Computed values

Task: estimate the Boltzmann equation in the hybrid HSE06 result for Ba2MnTeO6 (space group Fm-3m).
Answer: mean width of the phonons, as a share of their frequency, in HSE06 at 300 K 1.7 %

Task: estimate the Boltzmann equation in the hybrid HSE06 result for tetragonal PbTeO3.
Answer: mean width of the phonons, as a share of their frequency, in HSE06 at 300 K 9.9 %

Task: estimate the Boltzmann equation in the hybrid HSE06 result for Cu2VO3(AsO4) (space group Cc) (temperature: 300).
Answer: mean width of the phonons, as a share of their frequency, in HSE06 at 300 K 3.6 % and share of the lattice thermal conductivity that is tunnelling between modes in HSE06 at 300 K 28.45 %

Task: estimate the Boltzmann equation in the hybrid HSE06 result for In2Ge2O7 (space group Fd-3m).
Answer: mean width of the phonons, as a share of their frequency, in HSE06 at 300 K 8.6 %

Task: estimate the Boltzmann equation in the hybrid HSE06 result for the lanthanum silver titanium oxide LaAgTiO4 (space group P4/nmm).
Answer: mean width of the phonons, as a share of their frequency, in HSE06 at 300 K 22.1 %

Q: What does Boltzmann equation in the hybrid HSE06 give for cryolite-type Na3CuF6 (space group P21/c)?
A: The mean width of the phonons, as a share of their frequency, in HSE06 at 300 K is 11.9 %.

Q: What does Boltzmann equation in the hybrid HSE06 give for CaAl2O4 (space group P21/c) (temperature: 300)?
A: The mean width of the phonons, as a share of their frequency, in HSE06 at 300 K is 2.8 % and the share of the lattice thermal conductivity that is tunnelling between modes at 300 K by the Boltzmann equation in HSE06 is 42.71 %.

Q: What does Boltzmann equation in the hybrid HSE06 give for the sodium copper fluoride NaCu3F7 (space group C2/c)?
A: The mean width of the phonons, as a share of their frequency, in HSE06 at 300 K is 10.0 %.